Within r²SCAN, an In atom (bonded to 5 O at 2.04 to 2.24 Å) in amorphous In-Ga-Zn oxide (In:Ga:Zn = 1:2:1) (defect-free, quenched sample 1) (remark: such values missed their lab check, which had only other elements; a learned potential made the glass) is found to have a quadrupole coupling C_Q of ¹¹⁵In of -372 MHz and a field-gradient asymmetry η of 0.42. An In atom (bonded to 6 O at 2.08 to 2.37 Å) (the higher in coupling of 2 such) in non-crystalline In-Ga oxide of metal composition In:Ga = 3:1 (no defects, quench #3) was studied in r²SCAN (remark: such values missed their lab check, which had only other elements; a learned potential made the glass; the sign means little, as η is near 1), where its quadrupole coupling C_Q of ¹¹⁵In equals 221 MHz and its field-gradient asymmetry η equals 0.95. An In atom (bonded to 5 O; to 6 O without the defect; 2.61 Å from the defect) at interstitial H (charge -1; as a hydroxyl; nearest metals Zn at 2.5 Å, In at 2.6 Å, Zn at 2.6 Å, In at 3.0 Å and Zn at 3.0 Å) in a-InGaZnO$_4$ (low density, 4.75 g/cc) was studied in HSE06 on r2SCAN geometries (remark: such values missed their lab check, which had only other elements; a learned potential made the glass; it may ionize in a larger cell; metals trap two of the electrons, and in HSE06 such forms are almost never as stable as charge +1), where its quadrupole coupling C_Q of ¹¹⁵In equals -259 MHz. Within LAK on r2SCAN geometries, an In atom (bonded to 6 O at 2.07 to 2.58 Å) in amorphous In-Ga-Zn oxide (In:Ga:Zn = 10:1:1) (defect-free, quenched sample 2) (remark: such values missed their lab check, which had only other elements; a learned potential made the glass) is found to have a quadrupole coupling C_Q of ¹¹⁵In of 287 MHz. Within r²SCAN, an In atom (bonded to 6 O; 2.77 Å from the defect) at interstitial H (charge -1; as a hydroxyl; nearest metals Zn at 2.3 Å, In at 2.5 Å, In at 2.6 Å, In at 2.6 Å and In at 2.8 Å) in In-Ga-Zn oxide (amorphous, 4:1:1 metal atomic ratio) (remark: such values missed their lab check, which had only other elements; a learned potential made the glass; it may ionize in a larger cell; metals trap two of the electrons, and in HSE06 such forms are almost never as stable as charge +1) is found to have a quadrupole coupling C_Q of ¹¹⁵In of 227 MHz and a field-gradient asymmetry η of 0.49. An In atom (bonded to 7 O; to 6 O without the defect; 2.71 Å from the defect) at interstitial H (charge -1; as a hydroxyl; nearest metals Ga at 2.4 Å, In at 2.7 Å, In at 2.7 Å, In at 2.8 Å and In at 2.8 Å) in In-Ga-Zn oxide (amorphous, 2:1:1 metal atomic ratio) was studied in LAK on r2SCAN geometries (remark: such values missed their lab check, which had only other elements; a learned potential made the glass; metals trap two of the electrons, and in HSE06 such forms are almost never as stable as charge +1), where its quadrupole coupling C_Q of ¹¹⁵In equals -143 MHz. An In atom (bonded to 5 O and 1 H; to 5 O without the defect; 2.16 Å from the defect) at an O vacancy holding one H (charge +1; as H on metal; the missing O was bonded to 1 In, 1 Ga and 1 Zn; nearest metals Ga at 2.0 Å, Zn at 2.0 Å, In at 2.2 Å, In at 3.2 Å and In at 3.3 Å) in In-Ga-Zn oxide (amorphous, 4:2:3 metal atomic ratio) was studied in LAK on r2SCAN geometries (remark: such values missed their lab check, which had only other elements; a learned potential made the glass; includes a lasting rearrangement of the glass), where its quadrupole coupling C_Q of ¹¹⁵In equals -212 MHz. Within LAK on r2SCAN geometries, an In atom (neighbours O at 2.03, 2.08, 2.20 and 2.36 Å; H at 1.86 Å; nearest metal In at 3.09 Å; 1.86 Å from the defect) at an O vacancy holding two H (charge +2; as one H on metal and a hydroxyl; the missing O was bonded to 2 In and 2 Zn; nearest metals In at 2.0 Å, Zn at 2.2 Å, In at 2.4 Å, Zn at 2.7 Å and Zn at 3.1 Å) in In-Ga-Zn oxide (amorphous, 3:1:1 metal atomic ratio) (remark: such values missed their lab check, which had only other elements; a learned potential made the glass) is found to have a quadrupole coupling C_Q of ¹¹⁵In of 315 MHz and a field-gradient asymmetry η of 0.83. An In atom (bonded to 5 O; 2.87 Å from the defect) at an O vacancy (charge +2; the missing O was bonded to 3 In and 1 Zn; nearest metals Zn at 2.1 Å, In at 2.5 Å, In at 2.8 Å, In at 2.9 Å and Zn at 3.2 Å) in In-Ga-Zn oxide (amorphous, 5:1:3 metal atomic ratio) was studied in LAK on r2SCAN geometries (remark: such values missed their lab check, which had only other elements; a learned potential made the glass; includes a lasting rearrangement of the glass), where its quadrupole coupling C_Q of ¹¹⁵In equals -112 MHz. An In atom (bonded to 5 O and 1 H; to 6 O without the defect; 2.13 Å from the defect) at an O vacancy holding one H (charge +1; as H on metal; the missing O was bonded to 4 In; nearest metals In at 2.2 Å, In at 2.3 Å, In at 2.4 Å, In at 2.5 Å and In at 3.7 Å) in non-crystalline In-Ga oxide of metal composition In:Ga = 1:1 was studied in HSE06 on r2SCAN geometries (remark: such values missed their lab check, which had only other elements; a learned potential made the glass), where its quadrupole coupling C_Q of ¹¹⁵In equals -287 MHz. Within r²SCAN, an In atom (bonded to 5 O; 3.97 Å from the defect) at an O vacancy holding two H (charge 0; as two H on metals; the missing O was bonded to 2 In, 1 Ga and 1 Zn; nearest metals In at 2.1 Å, In at 2.1 Å, Ga at 2.3 Å, Zn at 2.8 Å and Ga at 3.3 Å) in In-Ga-Zn oxide (amorphous, 3:1:2 metal atomic ratio) (remark: such values missed their lab check, which had only other elements; a learned potential made the glass; includes a lasting rearrangement of the glass) is found to have a quadrupole coupling C_Q of ¹¹⁵In of -218 MHz and a field-gradient asymmetry η of 0.09. Within LAK on r2SCAN geometries, an In atom (bonded to 6 O; 2.17 Å from the defect) at an O vacancy (charge 0; the missing O was bonded to 1 In and 3 Zn; nearest metals Zn at 1.8 Å, Zn at 1.8 Å, Zn at 1.8 Å, In at 2.2 Å and Zn at 3.1 Å) in non-crystalline In-Zn oxide of metal composition In:Zn = 1:3 (remark: such values missed their lab check, which had only other elements; a learned potential made the glass; includes a lasting rearrangement of the glass) is found to have a quadrupole coupling C_Q of ¹¹⁵In of -135 MHz. An In atom (bonded to 6 O at 2.09 to 2.41 Å) in amorphous-phase In$_2$O$_3$ (no defects, quench #4) was studied in HSE06 on r2SCAN geometries (remark: such values missed their lab check, which had only other elements; a learned potential made the glass), where its quadrupole coupling C_Q of ¹¹⁵In equals -336 MHz.